Computed values

| formula | symmetry | case | method | result |
|---|---|---|---|---|
| NiPtTi2Si2 | P21/m | (010) surface, thickness t = 7.4 Å | DFT (PBEsol) | mean nearest-neighbour (NN) spacing 2.378 Å; z_max − z_min of the slab's atomic positions 5.928 Å; shortest interatomic contact 2.184 Å |
| SbI3F8 | P-1 | - | PBE+D3(BJ) | mean nearest-neighbour (NN) spacing 2.010 Å; average distance from F to the nearest atom 1.931 Å |
| Hf2ZrS4Se2 | C2/m | sheet, 2 layers | r²SCAN+D3(BJ) | mean nearest-neighbour (NN) spacing 2.565 Å; out-of-plane distance between the outermost atoms 9.195 Å; average interlayer spacing 6.011 Å |
| MgCaTe2 | P3m1 | (11-20) surface, thickness t = 9.5 Å | DFT (PBEsol) | mean nearest-neighbour (NN) spacing 2.812 Å; z_max − z_min of the slab's atomic positions 7.778 Å; shortest interatomic contact 2.715 Å |
| β-cobalt | - | (001) surface, thickness t = 6.9 Å | DFT (PBEsol) | mean nearest-neighbour (NN) spacing 2.405 Å; z_max − z_min of the slab's atomic positions 5.101 Å; shortest interatomic contact 2.405 Å |
| AuGa2 | - | (111) film, about 14 Å thick, with Sn for the outermost Ga | DFT (PBEsol) | mean nearest-neighbour (NN) spacing 2.645 Å; out-of-plane distance between the outermost atoms 12.96 Å; nearest-neighbor distance between a substituted site and the rest of the film 2.768 Å |
| MoTi5N6 | C2/m | (100) surface, thickness t = 4.5 Å | DFT (r2SCAN) | mean nearest-neighbour (NN) spacing 2.049 Å; z_max − z_min of the slab's atomic positions 2.952 Å; shortest interatomic contact 1.996 Å |
| magnesium sulfide (MgS) | - | thin (001)-oriented layer, ~10 Å thick, outermost Mg replaced by Sr | DFT (PBEsol) | mean nearest-neighbour (NN) spacing 2.600 Å; nearest-neighbor distance between a substituted site and the rest of the film 2.606 Å |
| Si2CN4 | Aea2 | (100) surface, 11.1 Å film | DFT (PBE) | mean nearest-neighbour (NN) spacing 1.487 Å; z_max − z_min of the slab's atomic positions 9.561 Å; shortest interatomic contact 1.201 Å |
| In3PAsSb | Cm | (010) surface, thickness t = 8.7 Å | DFT (r2SCAN) | mean nearest-neighbour (NN) spacing 2.602 Å; z_max − z_min of the slab's atomic positions 7.501 Å; shortest interatomic contact 2.521 Å |
| SbVSe4 | Imma | (110) surface, thickness t = 7.7 Å | DFT (PBEsol) | mean nearest-neighbour (NN) spacing 2.437 Å; z_max − z_min of the slab's atomic positions 5.515 Å; shortest interatomic contact 2.334 Å |
| Au | - | (311) film, about 12 Å thick, with Fe for the outermost Au | DFT (PBE) | mean nearest-neighbour (NN) spacing 2.742 Å; out-of-plane distance between the outermost atoms 10.24 Å; nearest-neighbor distance between a substituted site and the rest of the film 2.629 Å |